{"compound": "Cu₃TaTe₃Se", "space_group": "R3m", "system": "mobile electrons", "method": "r2SCAN + spin-orbit coupling", "remark": "The undoped crystal's own electrons and holes change the coefficient by 10 μV/K or more up to 10¹⁸ per cm³ at 900 K, and the second set's often at heavier doping and lower temperature too. Those values hang on the gap, and on giving electrons and holes the same relaxation time. r2SCAN usually makes a gap too narrow. HSE06 gives these bands a gap of 1.60 eV", "Seebeck coefficient at 900 K (doping 1e+18 per cm³) [μV/K]": -690, "Seebeck coefficient at 900 K (doping 1e+19 per cm³) [μV/K]": -538, "Seebeck coefficient at 900 K (doping 1e+20 per cm³) [μV/K]": -340, "Seebeck coefficient at 900 K (doping 1e+21 per cm³) [μV/K]": -147}